When triclinic C13H15ClO [P-1, #2] is calculated with r²SCAN+rVV10, the hole mass (at 4° from [111]) is 6.3 m_e and the hole mass (at 9° from [1−11]) is 12 m_e.
We ran r²SCAN on rhombohedral Ca2Hf7O16 [R-3, #148] and found that its hole mass (in the ab plane) is 2.9 m_e and its hole mass (along c) is 39 m_e.
When Ni3OF5 [P1] is calculated with r²SCAN+U, the hole mass (at 8° from [1−10]) is 2.9 m_e and the hole mass (at 14° from the normal to the ab plane) is 13 m_e.
When monoclinic CaFe2Cl8 [C2/c, #15] is calculated with r²SCAN+U+rVV10, the hole mass (at 21° from the normal to the ab plane) is 4.9 m_e, the hole mass (along b) is 8.7 m_e and the hole mass (at 2° from [10−1]) is 23 m_e.
When rhombohedral Ta3P6TeO24 [R3, #146] is calculated with r²SCAN, the hole mass (in the ab plane) is 14 m_e and the hole mass (along c) is 7.3 m_e.
When Na4SrCl6 [Cmcm] is calculated with r²SCAN, the hole mass (along c) is 2.0 m_e, the hole mass (along b) is 4.1 m_e and the hole mass (along a) is 5.1 m_e.
We ran r²SCAN+rVV10 on monoclinic CuBrCl [Cm, #8] and found that its hole mass (along c) is 1.6 m_e and its hole mass (along b) is 2.1 m_e.
When NaSrFeF6 [P212121] is calculated with r²SCAN+U, the hole mass (along c) is 22 m_e and the hole mass (along b) is 28 m_e.
We ran r²SCAN on LaFeN2 [P3121] and found that its hole mass (in the ab plane) is 4.8 m_e and its hole mass (along c) is 3.9 m_e.
We ran r²SCAN on alpha-MgH2 [P42/mnm] and found that its hole mass (in the ab plane) is 0.99 m_e and its hole mass (along c) is 6.6 m_e.
We ran r²SCAN on rhombohedral Ba4ZrOs3O12 [R-3m, #166] and found that its hole mass (in the ab plane) is 4.8 m_e and its hole mass (along c) is 3.7 m_e.
When rhombohedral KErIn2Br6 [R3, #146] is calculated with r²SCAN+rVV10, the hole mass (in the ab plane) is 3.6 m_e and the hole mass (along c) is 3.1 m_e.
We ran r²SCAN+U+rVV10 on KTl3V2Cl9 [C2/m] and found that its hole mass (at 15° from [101]) is 6.8 m_e, its hole mass (along b) is 19 m_e and its hole mass (at 24° from c) is 21 m_e.
We ran r²SCAN+rVV10 on In2NbCl6 [P21/c] and found that its hole mass (along b) is 4.5 m_e and its hole mass (at 4° from c) is 20 m_e.
We ran r²SCAN+U on PbNi(SO4)2 [C2/m] and found that its hole mass (along b) is 2.8 m_e and its hole mass (at 3° from a) is 3.6 m_e.
When Ag3IBr2 [Imm2] is calculated with r²SCAN+rVV10, the hole mass (along a) is 0.80 m_e, the hole mass (along c) is 1.3 m_e and the hole mass (along b) is 1.8 m_e.
When trigonal BaPdIrO6 [P312, #149] is calculated with r²SCAN, the hole mass (in the ab plane) is 3.5 m_e.
We ran r²SCAN+rVV10 on K2Cu2GeBr6 [C2/m] and found that its hole mass (at 11° from [10−1]) is 1.4 m_e, its hole mass (along b) is 1.8 m_e and its hole mass (at 23° from [101]) is 3.6 m_e.
We ran r²SCAN on monoclinic AgZn(SeO4)2 [C2/m, #12] and found that its hole mass (normal to the ab plane) is 1.6 m_e, its hole mass (along b) is 1.8 m_e and its hole mass (along a) is 3.1 m_e.
We ran r²SCAN+rVV10 on TlAcOBr2 [P4/nmm] and found that its hole mass (in the ab plane) is 0.47 m_e.
We ran r²SCAN+rVV10 on C16H30Si2 [P-1] and found that its hole mass (at 19° from [1−1−1]) is 3.1 m_e, its hole mass (at 14° from [01−1]) is 6.1 m_e and its hole mass (at 20° from [101]) is 19 m_e.
We ran r²SCAN+rVV10 on CsDy2Ag3Te5 [Cmcm] and found that its hole mass (along a) is 0.18 m_e, its hole mass (along c) is 0.61 m_e and its hole mass (along b) is 1.4 m_e.
We ran r²SCAN on orthorhombic Ba2Bi2O7 [Imma, #74] and found that its hole mass (along c) is 1.1 m_e, its hole mass (along b) is 2.9 m_e and its hole mass (along a) is 9.0 m_e.
We ran r²SCAN+U on orthorhombic ZnCrRhO4 [Imma, #74] and found that its hole mass (along c) is 1.7 m_e, its hole mass (along b) is 1.8 m_e and its hole mass (along a) is 3.4 m_e.